Relaxed structures from a DFT study of interstitial Be at the P core of the 30° Shockley partial in InP (F-43m)

They can include metastable forms and reference structures, such as a clean host or a free molecule. Learned potentials proposed many of the starting structures, and made any amorphous part.

The defect in the dipole's cell (BeIn288P288, charge -1, net moment 1 μB), relaxed in r2SCAN:
577
Lattice="22.3452 -20.4671 0.9988 21.172 20.4671 -0.9253 0 0 16.707" pbc="T T T"
P 13.021 9.814 -0.407
In 29.92 10.661 -0.352
In 27.56 7.222 -0.26
P 27.526 9.778 -0.26
In 15.448 10.644 -0.278
P 17.904 6.387 -0.233
P 25.154 6.373 -0.2
In 20.322 7.225 -0.197
P 20.293 9.782 -0.209
In 22.707 10.629 -0.205
P 15.47 13.202 -0.25
P 22.708 13.186 -0.161
In 17.894 14.045 -0.17
In 25.118 14.038 -0.199
P 17.959 16.601 -0.073
P 25.146 16.594 -0.106
In 20.382 17.466 -0.045
In 13.487 -2.977 0.223
In 27.997 -2.985 0.227
In 11.151 -6.444 0.449
P 11.127 -3.904 0.43
P 32.974 -3.744 0.364
In 32.949 -6.324 0.48
P 8.741 -7.265 0.608
In 6.367 -2.986 0.749
In 35.414 -2.929 0.849
In 4.147 0.478 1.008
P 6.478 -0.451 1.085
P 42.926 -0.444 1.138
In 40.543 0.427 1.185
P 35.615 -0.397 1.283
P 4.447 3.017 1.278
In 6.911 3.838 1.406
In 35.928 3.886 1.516
P 6.942 6.397 1.465
P 35.975 6.436 1.549
In 9.379 7.217 1.628
P 33.524 3.124 1.685
In 31.153 7.29 1.694
P 31.137 9.835 1.717
In 11.802 10.68 1.665
P 11.916 2.972 1.75
P 14.262 6.401 1.765
P 28.77 6.385 1.822
In 16.685 7.237 1.848
P 16.665 9.795 1.821
In 26.319 10.626 1.835
P 19.191 2.976 1.941
P 26.434 2.966 1.95
In 14.326 3.844 1.85
In 28.832 3.825 1.883
P 21.534 6.374 1.898
In 23.944 7.221 1.888
P 23.911 9.776 1.88
In 19.085 10.638 1.878
P 19.098 13.196 1.92
P 26.309 13.179 1.878
In 21.514 14.049 1.936
P 31.262 -0.458 1.971
In 21.603 3.818 1.959
P 21.571 16.607 2.035
In 23.983 17.484 2.003
P 9.816 -0.446 2.145
P 16.927 -0.425 2.109
P 24.18 -0.448 2.093
In 12.164 0.446 2.127
In 19.33 0.423 2.09
In 26.578 0.411 2.061
P 21.93 -3.842 2.241
P 19.529 -17.481 2.304
In 21.939 -16.62 2.267
P 22.012 -14.062 2.343
P 19.587 -7.239 2.334
In 21.998 -6.396 2.327
P 14.682 -3.83 2.322
P 29.233 -3.844 2.349
In 17.081 -2.978 2.251
In 24.344 -2.999 2.257
In 33.504 0.658 2.33
In 17.205 -13.192 2.393
In 24.43 -13.212 2.36
P 24.451 -10.654 2.376
P 17.207 -10.638 2.408
In 19.615 -9.794 2.367
In 26.876 -9.821 2.423
P 26.862 -7.259 2.381
In 14.747 -6.386 2.4
In 31.651 -2.954 2.388
In 12.374 -9.796 2.53
P 12.349 -7.244 2.54
In 29.281 -6.402 2.456
In 9.889 -2.973 2.476
P 31.736 -10.675 2.567
P 34.165 -7.212 2.598
In 7.541 -6.44 2.717
In 36.6 -6.395 2.828
P 7.541 -3.899 2.793
P 36.655 -3.837 2.921
In 39.102 -3.009 3.023
P 2.987 -0.422 3.108
In 0.594 0.434 3.172
In 7.702 0.424 3.24
P 39.357 -0.461 3.254
In 36.97 0.372 3.356
P 8.099 2.96 3.52
P 37.099 2.956 3.569
In 34.778 7.276 3.649
P 10.587 6.317 3.741
In 10.578 3.727 3.778
In 32.384 3.985 3.799
P 32.352 6.513 3.785
In 13.004 7.216 3.834
P 13.011 9.792 3.772
In 29.933 10.649 3.822
P 17.901 6.379 3.947
In 27.563 7.233 3.912
P 27.53 9.787 3.914
In 15.436 10.639 3.899
P 15.458 13.203 3.928
P 15.552 2.975 3.964
P 30.041 2.964 3.957
In 17.97 3.822 4.019
In 25.223 3.818 4.03
P 25.159 6.375 3.973
In 20.319 7.222 3.982
P 20.292 9.78 3.967
In 22.706 10.629 3.973
P 22.71 13.186 4.016
In 17.884 14.044 4.01
In 25.119 14.041 3.98
In 30.123 0.384 4.098
P 22.822 2.965 4.054
P 17.944 16.601 4.116
P 25.156 16.599 4.074
In 20.366 17.468 4.132
P 27.735 -0.457 4.186
P 20.578 -0.439 4.167
In 15.704 0.424 4.191
In 22.973 0.412 4.167
P 18.311 -3.839 4.332
In 20.714 -2.991 4.318
P 13.296 -0.437 4.27
P 23.138 -17.473 4.352
In 18.318 -16.629 4.401
In 25.565 -16.614 4.367
In 20.803 -13.211 4.435
P 23.213 -7.248 4.424
In 18.376 -6.393 4.42
P 25.567 -3.855 4.365
In 13.476 -2.988 4.414
In 27.985 -2.999 4.411
P 18.394 -14.066 4.469
P 25.638 -14.055 4.454
In 28.064 -13.209 4.537
P 20.819 -10.651 4.455
P 28.097 -10.646 4.533
In 16.003 -9.794 4.502
In 23.234 -9.806 4.46
P 15.973 -7.242 4.472
In 25.633 -6.411 4.457
P 32.987 -3.729 4.539
P 13.602 -10.647 4.586
In 30.524 -9.794 4.635
P 30.534 -7.221 4.567
In 11.126 -6.372 4.624
P 11.069 -3.8 4.6
In 32.953 -6.312 4.657
P 8.745 -7.272 4.787
In 6.401 -3.044 4.928
In 35.452 -2.969 5.02
In 33.587 0.653 5.128
P 6.545 -0.494 5.247
In 4.174 0.44 5.225
P 42.886 -0.439 5.308
In 40.495 0.428 5.379
P 35.828 -0.472 5.487
P 4.427 2.992 5.46
In 6.866 3.847 5.574
P 6.928 6.403 5.64
In 35.954 3.894 5.672
P 35.983 6.441 5.724
In 9.37 7.209 5.8
In 11.798 10.676 5.839
P 11.858 2.892 5.919
P 33.567 3.104 5.858
P 14.24 6.364 5.94
In 31.148 7.288 5.893
P 31.138 9.827 5.899
In 14.284 3.797 6.021
In 28.82 3.826 6.024
P 28.764 6.384 5.993
In 16.665 7.218 6.021
P 16.654 9.779 5.994
In 26.317 10.617 6.012
P 19.206 2.975 6.117
P 26.424 2.964 6.122
In 21.615 3.82 6.136
P 21.537 6.374 6.074
In 23.948 7.218 6.062
P 23.909 9.773 6.057
In 19.075 10.625 6.053
P 19.093 13.183 6.093
P 26.302 13.169 6.058
In 21.508 14.041 6.111
P 17.002 -0.438 6.239
P 31.465 -0.384 6.176
In 19.386 0.424 6.242
P 21.561 16.598 6.204
In 23.97 17.473 6.18
P 24.154 -0.454 6.279
In 26.542 0.41 6.258
In 21.927 -16.618 6.444
P 21.926 -3.844 6.421
In 17.105 -2.99 6.414
In 24.34 -3.005 6.438
In 12.122 0.374 6.413
P 19.514 -17.479 6.481
P 22.006 -14.059 6.521
In 24.423 -13.206 6.54
In 19.616 -9.795 6.546
P 19.586 -7.24 6.514
In 21.997 -6.399 6.507
P 14.718 -3.864 6.473
P 29.258 -3.818 6.524
In 17.212 -13.189 6.568
P 17.208 -10.636 6.588
P 24.451 -10.647 6.555
In 26.873 -9.802 6.613
P 26.868 -7.241 6.563
In 14.763 -6.415 6.565
In 29.291 -6.38 6.635
In 31.679 -2.908 6.566
P 31.732 -10.682 6.742
In 12.384 -9.833 6.678
P 12.37 -7.29 6.654
P 34.161 -7.217 6.774
In 9.948 -3.132 6.809
In 7.537 -6.468 6.898
In 36.595 -6.402 7.015
P 7.544 -3.931 6.993
P 36.641 -3.845 7.126
In 39.079 -2.992 7.208
P 2.949 -0.434 7.282
In 0.571 0.436 7.325
In 7.705 0.436 7.315
P 39.299 -0.44 7.464
P 9.99 -0.662 7.55
In 36.911 0.456 7.604
P 8.098 2.957 7.659
P 37.099 3.011 7.76
In 34.77 7.265 7.827
In 10.578 3.728 7.949
P 10.583 6.315 7.911
P 13.008 9.788 7.945
In 32.367 3.897 7.95
P 32.358 6.449 7.955
In 13 7.213 8.007
In 29.921 10.625 8.001
P 15.567 2.977 8.129
P 30.001 2.995 8.124
P 17.904 6.387 8.12
In 27.558 7.212 8.091
P 20.29 9.781 8.144
P 27.522 9.766 8.09
In 15.435 10.628 8.075
In 22.704 10.627 8.149
P 15.462 13.19 8.103
In 30.174 0.448 8.206
P 22.826 2.963 8.234
In 17.978 3.834 8.186
In 25.229 3.814 8.211
P 25.152 6.368 8.152
In 20.322 7.225 8.156
P 22.703 13.182 8.193
In 17.885 14.038 8.182
In 25.111 14.034 8.158
P 25.136 16.588 8.25
P 27.781 -0.441 8.335
In 15.868 0.438 8.331
P 17.947 16.595 8.279
In 20.367 17.463 8.305
P 13.538 -0.484 8.372
P 20.566 -0.438 8.36
In 22.962 0.409 8.358
P 23.127 -17.474 8.528
In 25.552 -16.618 8.546
P 18.307 -3.84 8.516
P 25.576 -3.848 8.544
In 20.71 -2.991 8.499
In 18.331 -16.616 8.587
P 25.633 -14.059 8.629
In 20.806 -13.207 8.618
P 20.821 -10.647 8.635
In 23.237 -9.803 8.642
P 23.216 -7.245 8.605
In 18.371 -6.395 8.6
In 25.637 -6.407 8.642
In 13.546 -3.036 8.578
In 27.994 -2.985 8.582
P 18.396 -14.055 8.651
In 28.061 -13.219 8.724
P 28.094 -10.654 8.714
In 15.993 -9.802 8.683
P 15.967 -7.249 8.657
P 30.53 -7.228 8.744
P 32.973 -3.741 8.718
P 13.588 -10.651 8.769
In 30.521 -9.802 8.811
In 11.188 -6.573 8.791
In 32.949 -6.321 8.834
P 11.229 -4.064 8.767
P 8.754 -7.308 8.957
In 6.364 -3.018 9.088
In 35.413 -2.927 9.202
P 6.417 -0.465 9.282
In 4.087 0.453 9.416
P 42.912 -0.446 9.481
In 40.533 0.428 9.534
P 35.617 -0.395 9.635
P 4.416 2.993 9.638
P 10.007 -0.655 9.805
In 6.876 3.803 9.756
P 6.933 6.368 9.817
In 35.927 3.887 9.873
P 35.971 6.438 9.909
P 33.523 3.124 10.041
In 9.369 7.198 9.976
In 11.796 10.671 10.015
P 11.903 2.917 10.071
P 14.252 6.381 10.111
In 31.151 7.278 10.051
P 31.138 9.82 10.077
In 14.311 3.821 10.187
In 28.83 3.82 10.238
P 21.537 6.375 10.249
P 28.768 6.378 10.176
In 16.675 7.226 10.198
In 23.947 7.22 10.24
P 16.656 9.785 10.173
P 23.911 9.774 10.232
In 19.076 10.629 10.231
In 26.321 10.621 10.185
P 26.316 13.173 10.225
P 31.261 -0.458 10.327
P 19.202 2.976 10.291
P 26.432 2.963 10.305
In 21.611 3.821 10.31
P 19.088 13.187 10.272
In 21.502 14.04 10.289
In 12.253 0.386 10.37
In 19.383 0.426 10.447
In 26.577 0.41 10.419
P 21.548 16.596 10.385
In 23.959 17.464 10.357
P 16.999 -0.434 10.459
P 24.178 -0.447 10.455
In 21.934 -16.618 10.629
P 21.929 -3.84 10.6
In 17.112 -2.988 10.605
In 24.342 -2.999 10.614
P 19.524 -17.48 10.662
P 22.009 -14.06 10.702
In 17.203 -13.192 10.75
In 24.429 -13.216 10.724
P 24.45 -10.657 10.736
In 19.612 -9.794 10.724
P 26.86 -7.266 10.746
P 19.583 -7.238 10.694
In 21.995 -6.396 10.684
P 14.725 -3.861 10.685
P 29.23 -3.845 10.704
In 9.976 -3.077 10.749
In 31.649 -2.955 10.743
In 33.505 0.658 10.684
P 17.203 -10.637 10.769
In 26.877 -9.829 10.804
In 14.766 -6.413 10.755
In 29.278 -6.402 10.814
P 31.73 -10.69 10.917
In 12.389 -9.852 10.887
P 12.384 -7.314 10.893
P 34.161 -7.22 10.95
In 7.553 -6.454 11.051
P 7.586 -3.916 11.106
In 36.595 -6.4 11.18
In 7.941 0.289 11.166
P 36.651 -3.841 11.274
In 39.097 -3.01 11.377
P 2.925 -0.444 11.489
In 0.552 0.432 11.526
P 39.355 -0.462 11.608
In 36.969 0.372 11.711
P 8.15 2.854 11.801
P 37.097 2.957 11.926
In 34.777 7.276 12.016
In 10.592 3.715 12.102
P 10.592 6.306 12.081
P 32.35 6.513 12.145
P 13.009 9.789 12.121
In 32.383 3.985 12.157
In 13.005 7.214 12.18
In 29.928 10.653 12.176
P 15.556 2.979 12.305
P 30.04 2.964 12.313
P 17.902 6.38 12.296
P 25.158 6.374 12.327
In 20.319 7.219 12.333
In 27.562 7.231 12.265
P 20.288 9.775 12.319
P 27.528 9.784 12.267
In 15.434 10.638 12.252
In 22.702 10.618 12.325
P 15.455 13.201 12.28
In 25.109 14.013 12.327
P 22.821 2.966 12.41
In 17.973 3.824 12.364
In 25.223 3.818 12.385
P 22.699 13.172 12.366
In 17.881 14.041 12.365
P 25.132 16.561 12.413
P 13.359 -0.456 12.524
P 27.734 -0.457 12.544
P 20.577 -0.436 12.548
In 15.748 0.43 12.502
In 22.972 0.414 12.533
In 30.122 0.384 12.454
P 17.939 16.598 12.471
In 20.36 17.465 12.488
P 23.136 -17.478 12.712
In 25.568 -16.624 12.733
P 25.565 -3.854 12.723
P 18.313 -3.836 12.704
In 20.716 -2.989 12.68
In 18.315 -16.628 12.758
P 18.391 -14.065 12.827
P 25.643 -14.067 12.815
In 20.799 -13.21 12.793
P 20.815 -10.65 12.812
In 23.23 -9.805 12.817
P 15.972 -7.24 12.847
P 23.21 -7.247 12.781
In 18.375 -6.391 12.783
In 25.631 -6.41 12.816
In 13.492 -3.009 12.752
In 27.983 -3 12.767
In 28.091 -13.279 12.928
P 28.105 -10.699 12.9
In 16 -9.792 12.866
P 30.532 -7.234 12.92
In 11.144 -6.426 12.947
P 11.105 -3.872 12.899
P 32.985 -3.735 12.892
P 13.6 -10.647 12.969
In 30.521 -9.81 12.989
In 32.95 -6.319 13.01
P 8.742 -7.268 13.139
In 6.362 -3.072 13.196
P 6.432 -0.555 13.345
In 35.45 -2.973 13.374
Be 8.403 -0.307 13.528
In 33.588 0.651 13.482
In 4.132 0.453 13.577
P 42.873 -0.443 13.674
In 40.486 0.426 13.739
P 35.829 -0.475 13.842
P 4.457 2.977 13.819
In 6.964 3.63 13.949
In 35.953 3.894 14.03
P 6.966 6.25 14.012
P 35.982 6.443 14.088
In 9.369 7.184 14.146
P 33.566 3.102 14.214
In 31.146 7.301 14.25
In 11.795 10.668 14.189
P 11.891 2.964 14.264
P 14.257 6.392 14.289
P 28.765 6.389 14.349
P 16.661 9.79 14.347
P 31.134 9.843 14.258
In 14.313 3.833 14.367
In 28.82 3.83 14.379
P 21.535 6.373 14.427
In 16.681 7.232 14.372
In 23.946 7.217 14.417
P 23.909 9.772 14.41
In 19.082 10.63 14.406
In 26.318 10.617 14.366
P 19.096 13.187 14.446
P 26.303 13.168 14.407
P 31.466 -0.387 14.53
P 19.197 2.976 14.471
P 26.424 2.967 14.478
In 21.608 3.817 14.49
In 21.511 14.041 14.463
In 23.98 17.46 14.527
P 24.153 -0.451 14.642
P 16.947 -0.425 14.616
In 12.206 0.448 14.599
In 19.347 0.424 14.612
In 26.541 0.412 14.616
P 21.565 16.598 14.556
P 19.514 -17.482 14.836
In 21.927 -16.62 14.802
P 14.694 -3.838 14.849
P 21.925 -3.842 14.783
In 17.089 -2.978 14.776
In 24.338 -3.001 14.795
P 9.925 -0.62 14.792
P 22.006 -14.061 14.875
In 17.21 -13.187 14.926
In 24.423 -13.209 14.893
P 17.206 -10.634 14.95
P 24.452 -10.649 14.907
In 19.614 -9.792 14.903
P 26.871 -7.252 14.914
P 19.584 -7.237 14.875
In 14.749 -6.394 14.93
In 21.995 -6.396 14.864
P 29.259 -3.823 14.877
In 31.679 -2.911 14.919
In 26.88 -9.816 14.962
P 12.348 -7.248 15.04
In 29.292 -6.386 14.987
P 31.73 -10.702 15.091
In 12.375 -9.799 15.052
P 34.159 -7.223 15.126
In 9.913 -3.145 15.052
In 7.528 -6.435 15.247
P 7.503 -3.894 15.315
In 36.593 -6.404 15.369
P 36.641 -3.847 15.48
In 39.08 -2.995 15.564
P 2.953 -0.448 15.64
In 0.576 0.433 15.684
P 39.299 -0.443 15.825
In 36.91 0.452 15.961
P 8.241 2.898 16.139
P 37.1 3.007 16.114
In 34.766 7.282 16.186
In 10.646 3.807 16.327
In 32.367 3.902 16.303
P 10.617 6.372 16.268
P 32.359 6.455 16.308
In 13.032 7.246 16.362
P 15.553 2.985 16.487
P 30.002 2.998 16.477
In 17.969 3.83 16.543
In 30.177 0.45 16.558
P 22.821 2.965 16.589
In 25.226 3.817 16.565
P 13.357 -0.424 16.74
P 20.543 -0.436 16.721
P 27.785 -0.44 16.688
In 8.588 0.378 16.662
In 15.745 0.434 16.698
In 22.945 0.411 16.715
P 23.142 -17.476 16.877
In 18.331 -16.619 16.94
In 25.57 -16.615 16.896
P 18.292 -3.831 16.875
P 25.579 -3.847 16.895
In 20.699 -2.988 16.855
P 18.398 -14.058 17.004
P 25.642 -14.058 16.976
In 28.085 -13.254 17.049
In 20.806 -13.207 16.97
P 20.823 -10.648 16.987
In 15.989 -9.789 17.04
In 23.237 -9.803 16.991
P 15.957 -7.234 17.017
P 23.219 -7.245 16.955
In 18.364 -6.387 16.957
In 25.638 -6.405 16.987
P 28.103 -10.681 17.054
P 13.582 -10.63 17.134
P 30.531 -7.235 17.095
In 30.523 -9.81 17.159
